Computed values

We ran GFN1-xTB (tight binding) on WSSe (space group Pm) (uniaxial strain ∥ [001]: +2.25%) (remark: doubtful: it relaxed to a cell whose proportions differ from the given one's by over 8%) and found that its mean electron effective mass is 0.78 electron masses.

We ran DFT (r2SCAN) on AlIn4AsSb4 (space group R3m) and found that its formation energy is -0.24 eV per atom.

We ran PET-OMat-S (machine-learned potential) on Ge5Si3C6 (space group Cm) (-2% biaxial strain in the (001) plane) and found that its energy relative to the unstrained cell is 10.05 meV/atom and its mean in-plane stress, positive in tension is -6.333 GPa.

We ran DFT (r2SCAN) on VYOSe2 (space group C2/m) (AFM, alternating (001) planes) and found that its net magnetic moment is 0.01 μB per atom.

When Ru2Bi3ScO9 (space group C2/m) (P = 15 GPa) is calculated with SevenNet-0 (machine-learned potential), the volume is 12.2 Å³ per atom.

When Ni9AuSn2 (space group P-3m1) is calculated with SG4, the density of states within about 0.4 eV of the Fermi level is 1.237 states/eV per atom.

We ran GLLB-SC on Ruddlesden-Popper ZrBa2O4 (shear strain of +3% between the [001] and [100] directions) (remark: doubtful) and found that its mean electron effective mass is 0.63 electron masses.

When La2Cu2ZnCd (space group P-3m1) is calculated with DFT (PBEsol), the formation energy is -0.21 eV per atom.